At the hybrid DFT (HSE06) level, a complex of Sc on the Hf site and Nb on the Hf site in baddeleyite-type hafnium oxide (defect charge -1, electron spin 1/2, point symmetry ~C1) shows a spin population summed over all Hf atoms of 0.03 electrons, a spin population summed over all Nb atoms of 0.78 electrons, a spin population summed over all O atoms of 0.19 electrons and a spin population summed over all Sc atoms of 0.00 electrons.